Calculated properties

At the DFT-PBEsol level, a single W adatom on Cu(100) with Cr in a quarter of its top layer (remark: the adatom is metastable, as it's lower once it enters or rearranges the surface; functionals disagree on its spin; the added element's arrangement is assumed) shows a nearest-neighbor Cr distance at the lowest-energy site of 2.00 Å, an adatom height at the lowest-energy site, relative to the outermost atom of the clean surface of 1.36 Å, a Bader charge at the lowest-energy site of 0.15 e and a magnitude of the adatom's Hirshfeld magnetic moment (spin only) at the lowest-energy site of 0.54 μ_B.